Q: What does PET-MAD-S 1.6 (machine-learned potential) give for Rb2SCl4IBr (I4mm, No. 107)?
A: The shear modulus (Hill average) is 7.51 GPa, the Young's modulus (Hill average) is 18.98 GPa, the Poisson's ratio (Hill average) is 0.263, the longitudinal speed of sound in a polycrystal is 2.653 km/s, the transverse speed of sound in a polycrystal is 1.504 km/s and the elastic Debye temperature is 159.1 K.